DFT results

crystal; case; theory; remark; ΔEB(O 1s, initial state) with respect to the pristine-film O average [eV]; defect-induced initial-state shift in the O 1s binding energy of the same atom [eV]
amorphous In-Ga-Zn oxide (In:Ga:Zn = 1:1:2); "O atom (bonded to 1 Ga and 2 Zn; 2.95 Å from the defect) at interstitial H (charge -1; as a hydroxyl; nearest metals Zn at 2.4 Å, Zn at 2.4 Å, Zn at 2.5 Å, Ga at 2.8 Å and In at 3.0 Å)"; DFT (r2SCAN); "not checked against measurements; a learned potential made the glass; it may ionize in a larger cell; metals trap two of the electrons, and in HSE06 such forms are almost never as stable as charge +1; without the cell's charged background, about 0.2 eV higher per unit of positive charge; with the core hole its sign may differ"; -0.54; 0.14
amorphous InGaZnO4 generated with a cooling rate of 3 K/ps; "O atom (bonded to 3 Ga; 3.04 Å from the defect) at an O vacancy holding one H (charge +1; as H on metal; the missing O was bonded to 3 In; nearest metals In at 1.9 Å, In at 2.2 Å, In at 2.3 Å, Ga at 2.9 Å and Ga at 3.5 Å)"; DFT (r2SCAN); "not checked against measurements; a learned potential made the glass; without the cell's charged background, about 0.2 eV higher per unit of positive charge; with the core hole its sign may differ"; 0.01; 0.19
amorphous In-Ga-Zn oxide (In:Ga:Zn = 5:1:3); "O atom (bonded to 3 In and 1 Zn; 2.81 Å from the defect) at interstitial H (charge -1; as a hydroxyl; nearest metals Ga at 2.4 Å, Ga at 2.5 Å, In at 2.6 Å, Zn at 3.0 Å and In at 3.1 Å)"; DFT (r2SCAN); "not checked against measurements; a learned potential made the glass; it may ionize in a larger cell; metals trap two of the electrons, and in HSE06 such forms are almost never as stable as charge +1; includes a lasting rearrangement of the glass; without the cell's charged background, about 0.2 eV higher per unit of positive charge; with the core hole its sign may differ"; -0.24; -0.16
non-crystalline Ga-Zn oxide of metal composition Ga:Zn = 1:1; "O atom (bonded to 2 Ga and 1 Zn; 1.71 Å from the defect) at interstitial H (charge +1; as a hydroxyl; nearest metals Ga at 2.2 Å, Zn at 2.4 Å, Zn at 2.5 Å, Zn at 2.6 Å and Ga at 2.7 Å)"; DFT (r2SCAN); "not checked against measurements; a learned potential made the glass; without the cell's charged background, about 0.2 eV higher per unit of positive charge; with the core hole its sign may differ"; 0.60; 0.29
amorphous Ga-Zn oxide (Ga:Zn = 5:1); "O atom (bonded to 2 Ga and 2 Zn; 3.36 Å from the defect) at an O vacancy (charge 0; the missing O was bonded to 3 Ga; nearest metals Ga at 1.5 Å, Ga at 1.9 Å, Ga at 2.5 Å, Ga at 3.1 Å and Ga at 3.5 Å)"; DFT (r2SCAN); "not checked against measurements; a learned potential made the glass; with the core hole its sign may differ"; 0.16; -0.32
amorphous mixed oxide of indium, gallium and zinc in the atomic proportions 4:2:3; "O atom (bonded to 2 In, 1 Ga and 1 Zn; 3.86 Å from the defect) at interstitial H (charge +1; as a hydroxyl; nearest metals Zn at 2.2 Å, Zn at 2.6 Å, In at 2.6 Å, In at 2.7 Å and In at 2.8 Å)"; DFT (r2SCAN); "not checked against measurements; a learned potential made the glass; without the cell's charged background, about 0.2 eV higher per unit of positive charge; with the core hole its sign may differ"; 0.31; 0.01
amorphous mixed oxide of indium, gallium and zinc in the atomic proportions 1:3:2; "O atom (bonded to 2 In and 1 Ga; 3.89 Å from the defect) at an O vacancy (charge 0; the missing O was bonded to 1 In and 2 Ga; nearest metals Ga at 1.5 Å, Ga at 1.6 Å, In at 2.7 Å, Zn at 3.3 Å and In at 3.5 Å)"; DFT (r2SCAN); "not checked against measurements; a learned potential made the glass; with the core hole its sign may differ"; -0.18; -0.04
amorphous mixed oxide of indium, gallium and zinc in the atomic proportions 2:1:2; "O atom (bonded to 2 In and 2 Zn; 2.77 Å from the defect) at interstitial H (charge -1; as H on metal; nearest metals Zn at 1.8 Å, In at 1.9 Å, Zn at 2.4 Å, In at 3.3 Å and Zn at 3.4 Å)"; DFT (r2SCAN); "not checked against measurements; a learned potential made the glass; usually not the lowest form at this charge; without the cell's charged background, about 0.2 eV higher per unit of positive charge; with the core hole its sign may differ"; -0.11; -0.39
amorphous mixed oxide of indium, gallium and zinc in the atomic proportions 1:1:4; "O atom (bonded to 1 Ga and 3 Zn; 3.08 Å from the defect) at an O vacancy holding two H (charge +2; as one H on metal and a hydroxyl; the missing O was bonded to 1 Ga and 2 Zn; nearest metals Ga at 1.8 Å, Zn at 1.9 Å, Zn at 2.9 Å, Ga at 3.3 Å and Zn at 3.4 Å)"; DFT (r2SCAN); "not checked against measurements; a learned potential made the glass; without the cell's charged background, about 0.2 eV higher per unit of positive charge; with the core hole its sign may differ"; 0.42; 0.16
amorphous mixed oxide of indium, gallium and zinc in the atomic proportions 3:1:1; "O atom (bonded to 4 In; 2.53 Å from the defect) at an O vacancy holding one H (charge -1; as H on metal; the missing O was bonded to 2 In and 1 Zn; nearest metals Ga at 1.1 Å, Zn at 1.8 Å, Zn at 2.0 Å, In at 3.3 Å and Zn at 3.4 Å)"; DFT (r2SCAN); "not checked against measurements; a learned potential made the glass; it may ionize in a larger cell; metals trap two of the electrons, and in HSE06 such forms are almost never as stable as charge +1; without the cell's charged background, about 0.2 eV higher per unit of positive charge; with the core hole its sign may differ"; -0.02; -0.17
am-In2O3; "O atom (bonded to 3 In; to 4 In without the defect; 2.81 Å from the defect) at an O vacancy holding two H (charge +2; as one H on metal and a hydroxyl; the missing O was bonded to 4 In; nearest metals In at 2.0 Å, In at 2.3 Å, In at 2.4 Å, In at 3.0 Å and In at 3.7 Å)"; DFT (r2SCAN); "not checked against measurements; a learned potential made the glass; without the cell's charged background, about 0.2 eV higher per unit of positive charge; with the core hole its sign may differ"; 0.55; 0.07
amorphous mixed oxide of indium, gallium and zinc in the atomic proportions 3:1:2; "O atom (bonded to 2 In and 1 Ga; 3.18 Å from the defect) at interstitial H (charge +1; as a hydroxyl; nearest metals Zn at 2.5 Å, In at 2.7 Å, Ga at 2.8 Å, Ga at 3.0 Å and In at 3.1 Å)"; DFT (r2SCAN); "not checked against measurements; a learned potential made the glass; the structure isn't a minimum in HSE06; without the cell's charged background, about 0.2 eV higher per unit of positive charge; with the core hole its sign may differ"; -0.31; -0.01